DFT results

ωB97M-V//ωB97X-D3(BJ) predicts that the gas-phase dissociation Zn(vinyl)2⁺ → Zn(vinyl) + C2H3⁺ (remark: not checked against measurements) has a reaction energy for dissociation at 0 K of 2.98 eV. ωB97M-V//ωB97X-D3(BJ) predicts that the gas-phase dissociation TiCl2(NEtMe)⁺ (rearranged) → TiCl(NEtMe) + Cl⁺ (remark: not checked against measurements) has a reaction energy for dissociation at 0 K of 10.28 eV.